Relaxed structures from a DFT study of a Ga vacancy near the interface of HfO2 on GaN(0001)

They can include metastable forms and reference structures, such as a clean host or a free molecule. Learned potentials proposed many of the starting structures, and made any amorphous part.

A periodic cell (Ga149H8Hf72N150O146, charge -3), relaxed in HSE06:
525
Lattice="11.037 11.47 0 -11.92 11.47 0 0.3635 -0.1144 23.3649" pbc="T T T"
N -2.535 2.587 0.077
N 2.558 3.979 0.115
N -6.584 6.372 0.11
N 4.878 6.385 0.119
N -1.228 7.872 0.119
N -10.488 10.245 0.12
N 0.984 10.239 0.13
N -5.204 11.889 0.087
N 6.275 11.885 0.09
N -2.977 14.067 0.084
N -6.144 14.839 0.072
N 5.339 14.826 0.082
N 2.127 15.44 0.115
N -1.67 19.337 0.098
N 0.567 1.572 0.179
N -0.497 4.717 0.168
N 1.831 7.021 0.171
N -4.486 8.629 0.212
N 6.996 8.628 0.198
N -7.314 9.339 0.214
N 4.157 9.329 0.218
N 0.126 13.055 0.188
N -0.947 16.19 0.159
N 1.398 18.489 0.151
N -3.475 5.627 0.273
N -2.157 10.926 0.328
N 9.325 10.916 0.336
N -3.914 17.101 0.267
N -8.258 12.441 0.353
N 3.22 12.438 0.359
Ga 4.372 4.566 0.731
Ga -2.668 9.078 0.726
Ga 3.933 16.024 0.718
Ga 0.111 19.892 0.708
Ga -3.109 20.538 0.734
Ga -0.75 2.896 0.813
Ga 1.264 5.265 0.846
Ga -1.65 6.1 0.826
Ga 0.557 8.416 0.755
Ga -5.645 10.074 0.844
Ga -8.685 10.588 0.764
Ga 2.793 10.584 0.783
Ga -3.442 12.313 0.795
Ga 8.036 12.301 0.798
Ga -1.193 14.375 0.824
Ga 7.105 15.244 0.783
Ga -4.381 15.256 0.787
Ga 0.818 16.724 0.803
Ga -2.092 17.576 0.833
Ga -4.851 6.851 0.945
Ga 5.833 10.065 0.859
Ga -6.535 13.093 0.872
Ga 4.943 13.076 0.885
Ga -9.679 13.665 0.888
Ga 1.803 13.661 0.901
Ga 3.121 19.071 0.887
Ga 3.547 7.598 0.951
Ga -0.343 11.382 0.989
Ga -5.296 18.325 0.953
Ga -0.783 22.844 0.992
N 4.44 4.568 2.703
N -2.61 9.136 2.718
N 2.721 10.662 2.747
N 4 16.033 2.717
N 0.069 19.853 2.709
N -3.039 20.597 2.727
N -0.808 2.983 2.777
N -3.909 3.802 2.755
N 1.358 5.328 2.811
N -1.717 6.091 2.772
N -4.82 6.847 2.847
N 0.521 8.37 2.76
N -5.66 9.971 2.796
N 5.826 9.966 2.787
N -8.753 10.656 2.756
N -3.46 12.231 2.758
N 8.021 12.221 2.756
N -6.548 13.004 2.8
N 4.93 12.997 2.81
N -9.659 13.71 2.818
N 1.821 13.721 2.832
N -1.251 14.469 2.791
N -4.353 15.282 2.754
N 0.912 16.78 2.764
N -2.147 17.565 2.782
N -5.256 18.326 2.838
N 3.135 19.08 2.815
N 3.567 7.614 2.857
N -0.389 11.416 2.88
N -0.82 22.874 2.887
Ga -2.582 2.518 3.412
Ga 2.706 4.045 3.39
Ga -0.409 4.786 3.394
Ga -3.467 5.575 3.429
Ga -1.27 7.885 3.369
Ga -4.356 8.659 3.409
Ga 7.118 8.656 3.42
Ga -7.426 9.409 3.402
Ga 0.983 10.145 3.418
Ga -2.176 10.909 3.416
Ga 9.301 10.9 3.417
Ga -5.217 11.74 3.43
Ga 6.26 11.719 3.446
Ga -8.315 12.44 3.405
Ga 3.159 12.428 3.426
Ga -3.029 14.007 3.416
Ga -6.137 14.809 3.406
Ga 5.349 14.786 3.399
Ga 2.251 15.518 3.404
Ga -0.843 16.267 3.414
Ga -3.917 17.061 3.443
Ga 4.442 17.791 3.427
Ga 1.352 18.566 3.397
Ga -1.703 19.356 3.388
Ga 0.536 21.6 3.424
Ga 0.501 1.738 3.462
Ga 4.881 6.338 3.512
Ga 4.05 9.408 3.489
Ga 0.056 13.214 3.466
Ga 1.84 7.113 3.574
N 2.705 4.011 5.335
N -0.462 4.756 5.343
N -1.359 7.882 5.323
N 4.069 9.539 5.343
N 0.494 1.742 5.403
N -3.483 5.576 5.378
N 5.006 6.231 5.358
N -4.376 8.638 5.364
N 7.136 8.641 5.367
N -7.441 9.39 5.36
N 0.93 10.187 5.357
N -2.165 10.924 5.37
N 9.326 10.913 5.369
N -5.22 11.686 5.371
N 6.279 11.716 5.378
N -8.32 12.433 5.356
N 3.135 12.487 5.366
N 0.044 13.238 5.405
N -3.027 13.993 5.378
N 8.446 13.976 5.372
N -6.114 14.724 5.351
N 5.356 14.768 5.351
N 2.26 15.539 5.363
N -0.821 16.282 5.377
N -3.877 17.05 5.385
N 4.461 17.811 5.372
N 1.369 18.576 5.362
N -1.701 19.349 5.357
N 0.51 21.616 5.378
N 1.641 7.054 5.534
Ga 1.316 5.213 5.918
Ga 0.379 8.435 5.929
Ga 2.279 2.245 5.983
Ga -0.842 3.006 6.034
Ga 4.476 4.58 5.972
Ga -1.709 6.093 5.996
Ga -4.807 6.857 6.001
Ga 6.632 6.856 5.986
Ga 8.875 9.134 6.02
Ga -2.627 9.153 6.022
Ga -5.684 9.909 5.999
Ga 5.765 9.891 5.984
Ga 2.736 10.641 5.982
Ga -8.762 10.659 5.995
Ga -0.389 11.443 6.001
Ga 11.089 11.42 5.994
Ga -3.465 12.207 6.013
Ga 8.015 12.191 6.015
Ga -6.549 12.961 5.971
Ga 4.919 12.952 5.963
Ga 1.826 13.741 5.985
Ga -1.271 14.512 6.033
Ga -4.366 15.279 5.989
Ga 7.125 15.256 5.991
Ga 4.031 16.027 5.989
Ga 0.934 16.797 6.007
Ga -2.14 17.567 6.01
Ga 3.136 19.085 5.995
Ga 0.047 19.842 6.016
Ga 1.954 7.15 7.655
N 2.283 2.256 7.931
N 4.484 4.534 7.925
N 1.387 5.292 7.897
N 0.475 8.402 7.899
N -5.676 9.898 7.948
N 5.815 9.908 7.948
N -8.762 10.663 7.944
N 2.704 10.682 7.942
N 11.095 11.443 7.948
N -6.536 12.943 7.914
N 4.938 12.956 7.911
N 1.832 13.741 7.933
N 7.143 15.26 7.944
N 4.046 16.033 7.934
N -0.804 3.044 8.006
N -1.694 6.096 7.961
N -4.802 6.863 7.961
N 6.689 6.868 7.961
N -2.583 9.145 7.979
N 8.892 9.148 7.981
N -0.38 11.446 7.956
N -3.453 12.186 7.968
N 8.03 12.19 7.971
N -1.253 14.512 8.008
N -4.342 15.26 7.952
N 0.939 16.799 7.977
N -2.139 17.565 7.977
N 3.138 19.085 7.959
N 0.045 19.845 7.976
Ga 2.724 4.058 8.541
N 3.521 7.601 8.528
Ga -8.301 12.46 8.536
Ga 3.169 12.461 8.537
Ga -6.122 14.729 8.536
Ga 5.364 14.73 8.528
Ga 2.285 15.512 8.546
Ga 0.534 1.744 8.585
Ga -0.349 4.864 8.622
Ga -3.466 5.587 8.57
Ga 4.934 6.308 8.552
Ga -1.242 7.872 8.628
Ga -4.346 8.649 8.626
Ga 7.116 8.65 8.627
Ga -7.434 9.398 8.59
Ga 4.051 9.442 8.568
Ga 0.951 10.152 8.565
Ga -2.119 10.919 8.633
Ga 9.351 10.918 8.633
Ga -5.228 11.673 8.582
Ga 6.249 11.676 8.579
Ga 0.089 13.211 8.594
Ga -3.033 13.971 8.578
Ga 8.455 13.971 8.579
Ga -0.827 16.311 8.637
Ga -3.921 17.062 8.578
Ga 4.467 17.815 8.589
Ga 1.376 18.585 8.605
Ga -1.729 19.345 8.641
Ga 0.497 21.645 8.561
N 2.754 4.031 10.488
N -3.498 5.58 10.518
N -7.448 9.405 10.544
N 0.937 10.175 10.509
N -5.214 11.656 10.528
N 6.259 11.666 10.529
N -8.273 12.461 10.462
N 3.195 12.473 10.467
N -6.108 14.699 10.47
N 5.372 14.716 10.456
N 2.322 15.506 10.483
N -3.938 17.052 10.534
N 0.493 21.66 10.496
N 0.566 1.752 10.559
N -0.37 4.844 10.634
N 4.919 6.283 10.551
Ga 3.458 7.588 10.599
N -1.29 7.879 10.587
N -4.366 8.665 10.575
N 7.113 8.667 10.587
N 4.037 9.447 10.569
N -2.095 10.93 10.599
N 9.379 10.928 10.598
N 0.124 13.23 10.567
N -3.027 13.949 10.553
N 8.451 13.948 10.551
N -0.815 16.322 10.649
N 4.44 17.818 10.556
N 1.357 18.584 10.588
N -1.732 19.345 10.6
Ga 7.106 15.25 11.04
Ga -4.376 15.252 11.043
Ga 2.371 2.255 11.116
Ga -0.802 3.022 11.05
Ga 4.521 4.511 11.141
Ga -4.806 6.883 11.135
Ga 6.645 6.886 11.145
Ga -8.773 10.705 11.08
Ga 2.709 10.7 11.105
Ga 1.928 13.732 11.126
Ga -1.245 14.492 11.068
Ga 4.086 15.99 11.113
Ga 1.025 16.746 11.13
Ga 0.023 19.914 11.117
Ga 1.461 5.248 11.207
Ga 0.447 8.45 11.204
Ga 11.135 11.444 11.25
Ga -3.472 12.133 11.156
Ga 7.998 12.132 11.153
Ga -6.519 12.941 11.165
Ga 4.952 12.947 11.159
Ga 3.127 19.117 11.187
Ga -1.766 6.117 11.273
N 1.762 7.098 11.289
Ga -2.599 9.15 11.321
Ga 8.869 9.15 11.331
Ga -5.704 9.925 11.255
Ga 5.762 9.925 11.271
Ga -0.33 11.439 11.255
Ga -2.224 17.586 11.292
O -0.863 2.795 12.906
H -2.652 9.248 12.876
H 8.866 9.25 12.888
O -8.961 10.984 12.868
O 2.498 11.062 12.885
O -1.316 14.275 12.921
O -4.395 15.164 12.917
O 7.072 15.155 12.91
O 4.361 15.706 12.941
O 1.616 16.751 12.941
O 2.075 5.113 13.042
O -2.236 6.242 13.04
O -5.073 6.897 12.977
O 6.409 6.909 12.992
O -6.536 12.706 12.969
O 4.931 12.754 12.967
O -9.401 13.776 13.012
O 2.061 13.885 13.02
O -7.112 15.684 12.976
O 0.187 20.096 12.99
O 0.335 0.083 13.119
O 0.499 8.709 13.091
O -5.828 9.911 13.114
O 5.715 9.964 13.138
O -0.099 11.582 13.121
O -3.603 12.091 13.079
O 7.889 12.095 13.077
O -2.646 17.721 13.072
O 2.957 19.333 13.072
O 3.326 8.123 13.443
Hf 1.642 7.085 13.703
Hf -3.099 13.953 13.889
Hf 8.389 13.954 13.877
Hf 1.098 18.526 13.89
Hf 0.717 1.943 13.973
Hf 0.263 13.4 13.983
Hf -5.025 5.107 14.087
Hf -5.486 16.591 14.065
Hf -6.332 8.039 14.181
Hf 5.127 8.069 14.201
Hf -8.013 12.29 14.158
Hf 3.483 12.309 14.18
Hf -10.257 10.207 14.338
Hf 1.266 10.168 14.346
Hf 2.903 15.821 14.328
Hf 3.377 4.375 14.407
O 4.709 6.064 14.619
Hf -4.609 11.103 14.593
Hf 6.887 11.1 14.59
O 4.273 17.508 14.613
O -0.03 6.012 14.67
O -0.474 17.476 14.691
O -2.48 4.12 15.014
Hf -2.013 6.215 14.971
O -4.673 9.032 14.986
O 6.814 9.052 15.027
O -2.916 15.579 15.044
Hf -2.487 17.678 15.008
O -10.065 12.259 15.143
O 1.503 3.386 15.24
O -8.404 10.471 15.184
O 3.109 10.509 15.217
O 1.459 12.326 15.175
O 1.042 14.909 15.19
O -1.011 1.851 15.349
O 2.398 5.959 15.405
O -1.462 13.323 15.363
O 1.985 17.396 15.417
O -4.037 6.304 15.549
O 1.42 8.284 15.491
O -6.348 11.848 15.547
O -4.193 13.195 15.479
O 7.323 13.218 15.491
O -7.931 13.97 15.476
O 3.547 14.024 15.452
O 1.015 19.768 15.47
O 5.163 11.884 15.558
O -4.479 17.758 15.557
O -0.148 10.219 15.777
O -5.922 15.572 15.758
O 5.595 15.575 15.779
O -0.599 21.634 15.805
O -2.953 10.765 15.867
O 8.55 10.768 15.877
O -7.19 8.393 16.106
O -1.797 7.973 16.202
O 4.326 8.432 16.185
O -2.229 19.429 16.234
Hf 0.699 4.998 16.285
Hf 0.262 16.434 16.324
Hf -3.636 8.894 16.657
Hf 7.851 8.917 16.686
Hf -1.209 11.672 16.678
Hf 10.291 11.676 16.668
Hf -5.918 13.707 16.675
Hf 5.598 13.714 16.696
O -1.532 5.281 16.843
Hf -2.094 3.164 16.862
Hf 2.975 7.187 16.948
Hf -7.289 10.401 16.868
Hf 4.225 10.431 16.885
Hf -2.543 14.637 16.891
O -1.94 16.762 16.857
Hf -9.396 13.722 17.048
Hf 2.09 13.689 17.027
Hf 2.545 18.605 17
Hf 0.013 8.609 17.095
O -5.253 10.161 17.167
O 6.252 10.19 17.201
Hf -0.44 20.066 17.179
O 2.454 4.377 17.326
O 4.664 5.886 17.294
O 1.999 15.824 17.349
O 4.225 17.353 17.319
Hf -4.775 5.48 17.409
Hf -5.246 16.952 17.399
O 0.851 1.232 17.549
O 0.653 6.599 17.538
O 0.318 18.085 17.483
O -0.102 3.65 17.6
O 0.396 12.713 17.551
O -4.381 14.947 17.551
O 7.117 14.933 17.57
O -0.551 15.117 17.631
O -8.367 12.007 17.719
O 3.098 12.01 17.738
O -4.531 7.514 17.89
O 6.928 7.517 17.89
O 2.029 8.911 17.869
O 1.633 20.382 17.863
O -2.118 12.941 18.033
O 9.373 12.94 18.021
O -7.491 14.322 18.111
O 3.991 14.31 18.103
O -0.846 10.208 18.169
O -1.299 21.686 18.187
O -5.796 12.406 18.337
O 5.669 12.401 18.354
O -3.271 9.6 18.674
O 8.196 9.589 18.707
Hf 3.824 4.787 18.782
Hf -1.093 5.636 18.835
O -3.073 5.786 18.829
Hf 3.394 16.211 18.793
O -3.502 17.288 18.835
O -7.06 9.871 18.869
O 4.406 9.883 18.884
Hf -1.544 17.102 18.864
O 3.059 6.748 19.023
O 2.622 18.191 19.071
O -1.412 19.126 19.114
Hf 0.048 2.289 19.182
O -1.158 7.649 19.167
Hf -5.092 10.581 19.178
Hf 6.377 10.58 19.212
Hf -0.392 13.752 19.2
O -6.053 16.346 19.24
O 5.432 16.327 19.24
O 2.113 2.782 19.311
O 1.674 14.255 19.338
O -1.387 3.749 19.649
Hf 3.914 12.64 19.619
Hf -7.555 12.65 19.598
Hf -3.516 7.604 19.699
Hf -8.618 8.922 19.723
Hf 2.843 8.904 19.709
O -1.846 15.208 19.659
Hf -4.045 19.068 19.732
Hf -1.816 10.486 19.946
Hf 9.652 10.493 19.956
O -0.061 0.576 20.293
O -0.5 12.04 20.302
O -5.024 8.921 20.428
O -9.151 10.679 20.4
O 2.337 10.67 20.409
O -3.544 11.659 20.438
O 6.417 8.916 20.459
O 7.928 11.657 20.455
O -6.186 11.558 20.739
O -6.352 13.993 20.685
O 5.125 13.997 20.694
O 1.365 5.13 20.788
O 5.287 11.563 20.764
O 0.913 16.604 20.809
O 3.906 4.723 20.948
O 1.341 7.876 20.859
O 3.467 16.182 20.949
O 0.927 19.373 20.872
O -2.446 8.778 21.034
O -2.871 20.202 20.979
O -1.409 5.904 21.097
O -7.46 7.918 21.125
O 3.991 7.901 21.12
Hf -5.771 15.898 21.149
Hf 5.725 15.902 21.144
O -1.852 17.384 21.072
O -4.566 6.471 21.175
O -0.31 9.87 21.24
O -5.041 17.933 21.191
O 0.202 2.852 21.293
Hf -0.651 7.839 21.319
O -8.963 12.96 21.296
O 2.512 12.952 21.309
O -0.254 14.325 21.301
O -3.985 14.905 21.28
O 7.5 14.908 21.28
Hf -1.069 19.307 21.296
O -0.774 21.352 21.263
Hf 2.144 3.356 21.424
Hf 1.691 14.815 21.435
Hf 2.208 17.912 21.447
Hf 2.629 6.446 21.485
Hf -4.81 12.833 21.508
Hf 6.665 12.84 21.528
Hf -10.483 11.426 21.619
Hf 1.006 11.404 21.627
Hf -1.471 3.94 21.678
Hf -1.927 15.411 21.688
Hf -5.675 8.023 22.049
Hf 5.751 8.022 22.101
H -3.215 5.745 22.648
H -3.658 17.229 22.645
H -1.695 10.812 22.684
H 9.796 10.797 22.693
H -7.939 12.429 22.701
H 3.54 12.429 22.709
